When HfSn₄Se₁₀ (P-3m1) (+0.75% biaxial strain in the (0001) plane) is calculated with r2SCAN+D3(BJ), the cell length a is 3.837 Å, the cell length c is 30.96 Å, the calculated density is 6.070 g cm⁻³, the average nearest-neighbor distance ⟨dNN⟩ is 2.709 Å, the shortest center-to-vertex distance in the Sn coordination polyhedron is 2.715 Å and the first-shell Sn bond distance (max.) is 2.716 Å.

We ran r2SCAN meta-GGA on CrTa4NbB6 (P2/m) and found that its cell length a is 5.532 Å, its b-axis lattice constant is 3.203 Å, its cell length c is 7.833 Å, its calculated density is 11.17 g cm⁻³, its average nearest-neighbor distance ⟨dNN⟩ is 2.232 Å and its lattice angle β of the conventional cell is 90.17 degrees.